At the r2SCAN+rVV10 level, CdPF6Cl [No. 1] shows a mean Bader charge on cadmium atoms of 1.41 e, a mean Bader charge on phosphorus atoms of 3.99 e, a mean Bader charge on chlorine atoms of -0.53 e and a mean Bader charge on fluorine atoms of -0.81 e. At the r2SCAN+rVV10 level, AuRbH [No. 65] shows a mean Bader charge on rubidium atoms of 0.79 e, a mean Bader charge on gold atoms of -0.44 e and a mean Bader charge on hydrogen atoms of -0.35 e. At the r2SCAN+rVV10 level, C21H14FIO2S [P-1] shows a mean Bader charge on carbon atoms of 0.03 e, a mean Bader charge on hydrogen atoms of 0.07 e, a mean Bader charge on oxygen atoms of -1.24 e, a mean Bader charge on sulfur atoms of 1.43 e, a mean Bader charge on iodine atoms of 0.08 e and a mean Bader charge on fluorine atoms of -0.69 e. At the DFT (r2SCAN) level, Zn2CuSr3 [No. 62] shows a mean Bader charge on strontium atoms of 1.21 e, a mean Bader charge on copper atoms of -1.02 e and a mean Bader charge on zinc atoms of -1.31 e. According to DFT (r2SCAN), Ga3IrRh2Ti3 [No. 189] has a mean Bader charge on titanium atoms of 1.35 e, a mean Bader charge on rhodium atoms of -1.05 e, a mean Bader charge on iridium atoms of -1.78 e and a mean Bader charge on gallium atoms of -0.06 e. At the DFT (r2SCAN) level, ReP3 [No. 62] shows a mean Bader charge on rhenium atoms of 0.50 e and a mean Bader charge on phosphorus atoms of -0.17 e. At the DFT (r2SCAN) level, Pd2Ni7As2 [No. 2] shows a mean Bader charge on nickel atoms of 0.11 e, a mean Bader charge on palladium atoms of -0.26 e and a mean Bader charge on arsenic atoms of -0.12 e. At the r2SCAN+rVV10 level, Cs2SiSe4 [No. 12] shows a mean Bader charge on cesium atoms of 0.81 e, a mean Bader charge on silicon atoms of 2.25 e and a mean Bader charge on selenium atoms of -0.97 e. According to r2SCAN+rVV10, PtK2Se2 [No. 71] has a mean Bader charge on potassium atoms of 0.79 e, a mean Bader charge on platinum atoms of -0.16 e and a mean Bader charge on selenium atoms of -0.71 e. At the r2SCAN+U level, magnesium manganite (MgMn2O4) [No. 141] shows a mean Bader charge on magnesium atoms of 1.75 e, a mean Bader charge on manganese atoms of 1.81 e and a mean Bader charge on oxygen atoms of -1.34 e. According to DFT (r2SCAN), CaCoHf2N4 [Cmcm] has a mean Bader charge on calcium atoms of 1.50 e, a mean Bader charge on cobalt atoms of 0.86 e, a mean Bader charge on hafnium atoms of 2.34 e and a mean Bader charge on nitrogen atoms of -1.76 e. At the DFT (r2SCAN) level, MgPaUO6 [P-31c] shows a mean Bader charge on magnesium atoms of 1.76 e, a mean Bader charge on protactinium atoms of 3.04 e, a mean Bader charge on uranium atoms of 2.80 e and a mean Bader charge on oxygen atoms of -1.27 e. At the r2SCAN+rVV10 level, niobium disulphide (NbS2) [No. 187] shows a mean Bader charge on niobium atoms of 1.74 e and a mean Bader charge on sulfur atoms of -0.87 e. According to DFT (r2SCAN), ScCu4Si2 [P42/mnm] has a mean Bader charge on scandium atoms of 1.59 e, a mean Bader charge on copper atoms of -0.18 e and a mean Bader charge on silicon atoms of -0.43 e. According to r2SCAN+rVV10, SnBe2BaCl8 [No. 148] has a mean Bader charge on barium atoms of 1.67 e, a mean Bader charge on beryllium atoms of 1.72 e, a mean Bader charge on tin atoms of 1.40 e and a mean Bader charge on chlorine atoms of -0.81 e. According to r2SCAN+rVV10, Ga2TlCsI8 [No. 147] has a mean Bader charge on cesium atoms of 0.87 e, a mean Bader charge on thallium atoms of 0.61 e, a mean Bader charge on gallium atoms of 1.05 e and a mean Bader charge on iodine atoms of -0.45 e. According to DFT (r2SCAN), CoSi2 [Cmce] has a mean Bader charge on cobalt atoms of -0.91 e and a mean Bader charge on silicon atoms of 0.46 e. At the DFT (r2SCAN) level, Ir3MoHf4 [No. 139] shows a mean Bader charge on hafnium atoms of 1.64 e, a mean Bader charge on molybdenum atoms of -0.77 e and a mean Bader charge on iridium atoms of -1.92 e. According to DFT (r2SCAN), TiV2Sn [Ama2] has a mean Bader charge on titanium atoms of 0.91 e, a mean Bader charge on vanadium atoms of 0.26 e and a mean Bader charge on tin atoms of -1.43 e. According to DFT (r2SCAN), In5AuSr2 [No. 63] has a mean Bader charge on strontium atoms of 1.39 e, a mean Bader charge on gold atoms of -1.27 e and a mean Bader charge on indium atoms of -0.30 e. At the DFT (r2SCAN) level, barium gallate (BaGa2O4) [No. 173] shows a mean Bader charge on barium atoms of 1.64 e, a mean Bader charge on gallium atoms of 1.91 e and a mean Bader charge on oxygen atoms of -1.37 e. According to DFT (r2SCAN), Sn2Ga2Zn [No. 127] has a mean Bader charge on zinc atoms of -0.03 e, a mean Bader charge on gallium atoms of -0.01 e and a mean Bader charge on tin atoms of 0.02 e. According to DFT (r2SCAN), ordered K0.5Li0.5RuO4 [No. 12] has a mean Bader charge on potassium atoms of 0.90 e, a mean Bader charge on lithium atoms of 0.92 e, a mean Bader charge on ruthenium atoms of 2.28 e and a mean Bader charge on oxygen atoms of -0.80 e. According to DFT (r2SCAN), CuEr3SiS7 [No. 173] has a mean Bader charge on erbium atoms of 1.99 e, a mean Bader charge on copper atoms of 0.37 e, a mean Bader charge on silicon atoms of 2.71 e and a mean Bader charge on sulfur atoms of -1.29 e.